Task: estimate the HSE06 result for the SrP3(20-3) surface in C2/m (top layer SrP5, then SrP, from the bulk band edges).
Answer: electron affinity (EA) 3.26 eV

Q: What does r2SCAN+rVV10 give for the Sr5Sb3F(112) surface in I4/mcm (top layer Sb, then Sr, from the bulk band edges)?
A: The electron affinity (EA) is 2.57 eV.

Task: estimate the HSE06 result for the Zr2O(AsO4)2(001) surface in C2/m (top layer ZrO3, then OAs, from the bulk band edges).
Answer: electron affinity (EA) 1.42 eV

Q: What does HSE06 give for the Zn3Mn3O8(001) surface in C2/m (top layer Mn, then Zn, from the bulk band edges)?
A: The electron affinity (EA) is 1.32 eV.

Task: estimate the HSE06 result for the K2HgCl4·H2O(101) surface in Pbam (top layer K, then KH, from the bulk band edges).
Answer: electron affinity (EA) 2.98 eV

Task: estimate the HSE06 result for the ordered Cd0.5Zn0.5Te0.25Se0.75(11-1) surface in C2 (top layer ZnSe, then CdSe, from the bulk band edges).
Answer: electron affinity (EA) 4.24 eV

Task: estimate the r²SCAN result for the La11Y5O24(001) surface in C2 (top layer LaO2, then LaYO2, LaO2, LaO2, Y2O2, LaO2, LaO2 and La2O, from the bulk band edges).
Answer: electron affinity (EA) 0.67 eV

Q: What does HSE06 give for the ZnMnSi2O6(100) surface in C2/c (top layer O, then O, Si, half a layer of O and ZnMn, from the bulk band edges)?
A: The electron affinity (EA) is 3.92 eV.

Task: estimate the r2SCAN+U result for the (110) surface of Na2CuCrF7 in Pnma (ending in half a plane of F over F, F, 2 F, 2 F, Na4Cu2Cr2, 2 F, 2 F, F, F, 2 F and F, from the bulk band edges).
Answer: electron affinity (EA) 5.47 eV

Q: What does HSE06 give for the KSbS2(010) surface in C2/c (top layer K, then Sb, from the bulk band edges)?
A: The electron affinity (EA) is 2.24 eV.

Task: estimate the HSE06 result for the BeSnSb2(001) surface in I-42d (top layer half a layer of Sb, then BeSn, from the bulk band edges).
Answer: electron affinity (EA) 4.38 eV

Q: What does r2SCAN+U give for the (112) surface of InCrO4 in Cmcm (ending in O over O, O, O and Cr, from the bulk band edges)?
A: The electron affinity (EA) is 5.61 eV.

Task: estimate the r²SCAN result for the (001) surface of SrGa2(P2O7)2 in P-1 (ending in half a plane of Ga over O, from the bulk band edges).
Answer: electron affinity (EA) 2.64 eV

Task: estimate the HSE06 result for the Hf3O3N2(010) surface in Cmcm (top layer 2 O, then 2 Hf, from the bulk band edges).
Answer: electron affinity (EA) 2.37 eV

Q: What does HSE06 give for the BaSb2B4O12(10-1) surface in C2/c (top layer half a layer of O, then half a layer of O, B, half a layer of O, O, O, half a layer of O and B, from the bulk band edges)?
A: The electron affinity (EA) is 3.54 eV.

Q: What does r²SCAN give for the monoclinic AlNbO4(010) surface in C2/m (top layer AlNbO4, then AlNbO4, from the bulk band edges)?
A: The electron affinity (EA) is 4.94 eV.